Computed values

Ti2Co [Fd-3m, No. 227], Bi-for-Ti substitution (6-fold site), 1-in-16 replacement
functional: SevenNet-0 (machine-learned potential)
substitution energy: 0.87 eV

Be2Hf [P6/mmm, No. 191], Nb-for-Hf substitution, 1-in-12 replacement
functional: MS-PBEl
remark: doubtful: it includes the strain energy of another functional's geometry
substitution energy: 0.00 eV

Pd2Si [P31m, No. 157], Li-for-Pd substitution (4-fold site), 1-in-18 replacement
functional: DFT (LDA)
remark: doubtful: it includes the strain energy of another functional's geometry
substitution energy: 0.40 eV

SrLa2SnO6 [R-3], K substituting for Sr, 1 in 4
functional: DFT-PBEsol
substitution energy: 4.65 eV

h-WO3 [P63/mcm, No. 193], S-for-O substitution (next to 1 W), 1-in-18 replacement
functional: optB86b-vdW
remark: doubtful: it includes the strain energy of another functional's geometry
substitution energy: 3.13 eV

Ag3CuF8 [R-3m, No. 166], Au-for-Cu substitution, 1-in-4 replacement
functional: DFT-PBEsol
substitution energy: 2.19 eV

AuCu2Zn [I4/mmm, No. 139], Ga-for-Au substitution, 1-in-8 replacement
functional: DFT (r2SCAN)
substitution energy: 0.15 eV

Mn2CoAl [F-43m, No. 216], Zn-for-Mn substitution (next to 4 Co and 4 Mn), 1-in-16 replacement
functional: DFT-PBEsol
remark: doubtful
substitution energy: 0.77 eV